DFT results

crystal	space group	system	functional	remark	result
AlGaNi₂	Fm3̄m	-	DFT-PBEsol	-	near-Fermi-level density of states (DOS, window half-width ≈ 0.4 eV) 0.460 states/eV per atom
Cd₃Se₂Te	P3m1	neutral point defect V_Te (site 2 of 2), 36-atom cell	HSE06@PBE	-	computed widest gap in the density of states around E_F 1.103 eV; computed energy gap between occupied and unoccupied states 1.103 eV
AlGa₃As₃Sb	P3m1	(112̄0) facet, 10.3 Å film	DFT-PBE	-	avg. NN distance r_NN 2.496 Å; film thickness measured between the outermost atomic centers 9.269 Å; shortest interatomic distance 2.439 Å
B20 MnSi	P213	(001) surface, 9.1 Å film	DFT-PBEsol	doubtful: it includes the strain energy of another functional's geometry	surface energy σ 2.43 J/m^2
InBP2	P3m1	-	DFT-PBEsol	doubtful: it includes the strain energy of another functional's geometry	E_form 0.13 eV atom⁻¹
GaMg₂AgSe₄	Pmn2₁	-	DFT (r2SCAN)	-	E_form -1.00 eV atom⁻¹
Ag	Fm-3m	Pt substituting for Ag, 1 in 27	DFT-PBE	doubtful	near-Fermi-level density of states (DOS, window half-width ≈ 0.4 eV) 0.259 states/eV per atom
YLaC₂I₂	Cm	-	WC	doubtful: it includes the strain energy of another functional's geometry	E_form -1.05 eV atom⁻¹
rock-salt barium selenide	Fm3̄m	(110) facet, 11.6 Å film	MACE-MPA-0 (machine-learned potential)	-	surface energy σ 0.61 J/m^2
TiVO4	Cmmm	neutral O vacancy (next to 2 Ti and 1 V), 24-atom cell, from the pure elements	DFT-PBE	-	energy of formation 3.82 eV
Ga2SeS	P63mc	sheet, 3 layers	PBE+D3(BJ)	doubtful	electron affinity (EA) 3.73 eV
monoclinic KO₃Cl	-	(010) facet, 11.2 Å film	r2SCAN+rVV10	-	electron affinity (EA) 1.29 eV
Zn₂SeTe	P3m1	-	DFT-PBEsol	-	volume 25.1 Å3/atom
Ti₂SiGe	C2/m	point defect As_Si, 25% As	DFT-PBEsol	-	near-Fermi-level density of states (DOS, window half-width ≈ 0.4 eV) 0.611 states/eV per atom
tetragonal VIr	-	(110) facet, 11.5 Å film	DFT (r2SCAN)	-	E_vac − E_F 4.78 eV
Ti₂CN	P3̄m1	-	DFT-PBEsol	-	length of lattice vector a 3.007 Å; lattice parameter c 14.72 Å